{"compound": "Sn₃GeSi₆", "space_group": "R3m", "method": "DFT (PBEsol)", "remark": "without LO-TO splitting", "maximum zone-center phonon frequency (no LO-TO splitting) [cm-1]": 453}